DFT results

compound  space group  theory  result
LaIrSbO  P4/nmm  r2SCAN  interband ε2 at 3 eV 8.2; interband ε2 at 5 eV 9.9
RhPd3Pt4  Immm, orthorhombic  r2SCAN  interband ε2 at 3 eV 9.4; interband ε2 at 5 eV 4.6
MgZrIr4Zn2  P4/mmm  r2SCAN  interband ε2 at 0.5 eV 31; interband ε2 at 0.75 eV 26; interband ε2 at 1 eV 18; interband ε2 at 1.25 eV 16; interband ε2 at 1.5 eV 16; interband ε2 at 2 eV 19
Zr2Pt  Pnma  r2SCAN  interband ε2 at 0.5 eV 59; interband ε2 at 0.75 eV 45; interband ε2 at 1 eV 37; interband ε2 at 1.25 eV 32; interband ε2 at 1.5 eV 26; interband ε2 at 2 eV 20
NiPS  P213, cubic  r2SCAN  interband ε2 at 0.5 eV 50; interband ε2 at 0.75 eV 37; interband ε2 at 1 eV 24; interband ε2 at 1.25 eV 18; interband ε2 at 1.5 eV 10; interband ε2 at 2 eV 12
PtAg4Au3  C2/m, monoclinic  r2SCAN  interband ε2 at 0.5 eV 45; interband ε2 at 0.75 eV 29; interband ε2 at 1 eV 14; interband ε2 at 1.25 eV 12; interband ε2 at 1.5 eV 10; interband ε2 at 2 eV 8.9
AgTa2Te4  Pm, monoclinic  r2SCAN+rVV10  interband ε2 at 0.5 eV 16; interband ε2 at 0.75 eV 14; interband ε2 at 1 eV 14; interband ε2 at 1.25 eV 11; interband ε2 at 1.5 eV 8.8; interband ε2 at 2 eV 9.6
Mg4AuGe  P4/mmm, tetragonal  r2SCAN  interband ε2 at 3 eV 11; interband ε2 at 5 eV 4.2
CaZr2Ir3  P4/mmm, tetragonal  r2SCAN  interband ε2 at 0.5 eV 58; interband ε2 at 0.75 eV 43; interband ε2 at 1 eV 38; interband ε2 at 1.25 eV 30; interband ε2 at 1.5 eV 23; interband ε2 at 2 eV 13
SrMg2RuGa  P4/mmm, tetragonal  r2SCAN  interband ε2 at 0.5 eV 8.3; interband ε2 at 0.75 eV 3.9; interband ε2 at 1 eV 4.5; interband ε2 at 1.25 eV 6.2; interband ε2 at 1.5 eV 5.5; interband ε2 at 2 eV 11
YPd5Al2  I4/mmm, tetragonal  r2SCAN  interband ε2 at 3 eV 17; interband ε2 at 5 eV 6.7
Ba3In2Si3  Cmcm, orthorhombic  r2SCAN  interband ε2 at 3 eV 19; interband ε2 at 5 eV 5.2